Simulation summary

LiInHfZrS6 (C2/c), interstitial Cu by r2SCAN+rVV10 (remark: may include the filling of a band) => Cu–host binding energy for a single guest atom 0.06 eV
Cr3Gd2O12 (No. 70), Cu_i defect by r²SCAN (remark: may include the filling of a band) => Cu–host binding energy for a single guest atom 0.16 eV
CdZnSeS (R3m), interstitial Cu by r²SCAN (remark: may include the filling of a band) => Cu–host binding energy for a single guest atom -1.99 eV